tungstia (space group No. 113), under uniaxial strain of -0.8% in the [001] direction; r2SCAN meta-GGA; lattice constant a: 7.614 Å; lattice constant c: 3.860 Å; density: 6.881 g/cm³; mean distance to the nearest neighbour: 1.799 Å; shortest distance from W to its first shell of neighbours: 1.785 Å; longest distance from W to its first shell of neighbours: 2.088 Å; vs measured: unstrained WO3 (P21/c): density = 7.16 g/cm³ (specific gravity)
TaV7 (space group No. 139), P = 8 GPa; r2SCAN meta-GGA; lattice constant a: 4.222 Å; lattice constant c: 11.99 Å; density: 8.349 g/cm³; mean distance to the nearest neighbour: 2.562 Å; shortest distance from Ta to its first shell of neighbours: 2.624 Å; longest distance from Ta to its first shell of neighbours: 2.624 Å
oxygen difluoride (space group No. 141), P = 0.5 GPa; r2SCAN+D3(BJ) (remark: doubtful); lattice constant a: 6.921 Å; lattice constant c: 7.256 Å; density: 2.064 g/cm³; mean distance to the nearest neighbour: 1.417 Å; mean distance from the F site to its first shell of neighbours: 1.417 Å
YCr3Ga2 (space group No. 191); DFT (PBE); lattice constant a: 9.058 Å; lattice constant c: 4.285 Å